Task: estimate the r2SCAN+rVV10 result for a film of hexagonal NbN(10-11) on zircon-type NbBO4(100) (remark: this method failed a lab check: work of separation).
Answer: work of separation 2.72 J m⁻²

Q: What does r2SCAN+rVV10 give for a film of cubic Si(110) on tetragonal CuGaS2(110)?
A: The work of separation is 2.19 J m⁻², the minimum interfacial distance is 2.22 Å and the interfacial dipole energy is 0.302 eV.

Q: What does r2SCAN+rVV10 give for a film of cubic SrTl(110) on cubic BP(110) (remark: this method failed a lab check: work of separation)?
A: The work of separation is 1.45 J m⁻².

Q: What does r2SCAN+rVV10 give for Ibam Ba2ZnSb2(010) on Immm LiC(011)?
A: The work of separation is 0.455 J m⁻², the minimum interfacial distance is 2.93 Å and the interfacial dipole energy is 0.463 eV.